The point defect Vac_Ti⁰ (next to 8 Ni and 6 Ti) in MoNi₂Ti₃ (space group P4/mmm) (24-atom supercell) was studied in LDA, where its density of states N(E) averaged over approximately EF ± 0.4 eV equals 1.008 states/eV per atom.
CrNbCN (space group P4/mmm) was studied in r²SCAN, where its density of states N(E) averaged over approximately EF ± 0.4 eV equals 0.340 states/eV per atom and its maximum local spin moment equals 2.631 μB.
Within GGA-PBEsol, MgTaZnSn (space group P-1) is found to have a density of states N(E) averaged over approximately EF ± 0.4 eV of 0.603 states/eV per atom, a Voigt–Reuss–Hill shear modulus of 48.81 GPa, an isotropic Young's modulus in the Voigt–Reuss–Hill (VRH) scheme of 126.8 GPa, a VRH Poisson's ratio of 0.299, a longitudinal wave velocity of the polycrystalline aggregate of 4.326 km/s and a transverse elastic wave velocity in the polycrystal of 2.317 km/s.
Ge₅Sn (space group C222₁) was studied in GGA-PBEsol (remark: doubtful: it relaxed to a cell whose proportions differ from the given one's by over 8%), where its density of states N(E) averaged over approximately EF ± 0.4 eV equals 0.063 states/eV per atom.